| compound | space group | case | method | remark | surface energy [J/m²] |
|---|---|---|---|---|---|
| orthorhombic Sc2Pd2Ge3 (110) surface | Cmcm | 7.8 Å thick layer | DFT-HSE06 | doubtful: it includes the strain energy of another functional's geometry | 1.4 |
| tetragonal PdAu8 (110) surface | I4/mmm | 18.2 Å thick layer | DFT-PBEsol | - | 1.2 |
| hexagonal Co5Ni (10-10) surface | P-62m | 3.7 Å thick layer | r²SCAN+rVV10 | - | 2.9 |
| tetragonal BaCuBiAs (100) surface | P4/nmm | 4.4 Å thick layer | DFT (LDA) | doubtful: it includes the strain energy of another functional's geometry | 0.6 |
| monoclinic CsRb2LaF6 (010) surface | C2/m | 10.5 Å thick layer | PET-MAD-S 1.6 (machine-learned potential) | - | 0.3 |
| rhombohedral Y2SiSe (11-20) surface | R-3m | 8.1 Å thick layer | SevenNet-0 (machine-learned potential) | - | 1.1 |
| Co2NiAl | R3m | (11-20) surface, 3.8 Å film | PET-OMat-S (machine-learned potential) | - | 2.0 |
| rhombohedral TaNiSi (10-11) surface | R-3m | 6.6 Å thick layer | MACE-MPA-0 (machine-learned potential) | - | 2.0 |
| tetragonal BaMgGaSn2 (100) surface | I-4m2 | 4.7 Å thick layer | DFT-r2SCAN | - | 0.6 |
| trigonal CuZnOS (11-20) surface | P3m1 | 6.6 Å thick layer | DFT (LDA) | - | 0.9 |
| Pd3CuZn | Cmcm | (001) surface, 8.1 Å film | HISS | doubtful: it includes the strain energy of another functional's geometry | 1.4 |
| tetragonal MgHg2Zn2Se5 (100) surface | I-4m2 | 6.2 Å thick layer | PBEsol+D3(BJ) | doubtful: it includes the strain energy of another functional's geometry | 0.6 |
| Ca5Ga | P4/mmm | (110) surface, 10.6 Å film | PET-MAD-S 1.6 (machine-learned potential) | - | 0.6 |
| tetragonal Ba2Y2Bi2S (100) surface | I4/mmm | 5.2 Å thick layer | DFT-r2SCAN | - | 0.6 |
| monoclinic TiVN (100) surface | P2_1/c | 10.0 Å thick layer | SevenNet-l3i5 (machine-learned potential) | - | 1.9 |
| hexagonal RbZnP (11-20) surface | P6_3/mmc | 10.1 Å thick layer | DFT (LDA) | doubtful: it includes the strain energy of another functional's geometry | 0.6 |
| cubic Pd3Cu (311) surface | Pm-3m | 11.5 Å thick layer | HISS | doubtful: it includes the strain energy of another functional's geometry | 1.5 |
| rhombohedral YRh4Ga2Al (10-10) surface | R-3m | 3.7 Å thick layer | HSE12s | doubtful: it includes the strain energy of another functional's geometry | 1.9 |
| Mn2Zr2CGe2 | I4/mmm | (100) surface, 3.8 Å film | HSE03 | doubtful: it includes the strain energy of another functional's geometry | 1.6 |
| orthorhombic Zr3Ti2N5 (010) surface | Immm | 6.7 Å thick layer | PET-MAD-S 1.6 (machine-learned potential) | - | 1.3 |
| CoAlF6 | R-3 | (10-10) surface, 4.3 Å film | r²SCAN+rVV10 | doubtful: it includes the strain energy of another functional's geometry | 0.5 |
| Ba2MgAsSb | Cmc21 | (100) surface, 9.5 Å film | HISS+SOC | doubtful: it includes the strain energy of another functional's geometry | 0.7 |
| orthorhombic InNiO3 (001) surface | Pnma | 10.2 Å thick layer | DFT-r2SCAN | - | 1.5 |
| tetragonal MgSnN2 (110) surface | I-42d | 3.4 Å thick layer | DFT-HSE06 | - | 1.5 |